Calculated properties

| Crystal | Space group | System | Theory | Remark | Result |
|---|---|---|---|---|---|
| Ru2Si | Pnma | interstitial Si | DFT-r2SCAN | a host atom left its site as it relaxed; may depend on the cell's size | relaxation volume (192-site supercell) 18.2 Å³; distance from the defect atom to the nearest Ru atom 2.16 Å; Bader charge of the Si defect atom 1.49 e |
| cubic Y2O3 | Ia-3 | interstitial Li, in the lowest form on its migration path | DFT-r2SCAN | not checked against measurements | relaxation volume (charge +1, Fermi level at the valence band top) 3.8 Å³; relaxation volume (charge +1, Fermi level at the conduction band bottom) 8.1 Å³ |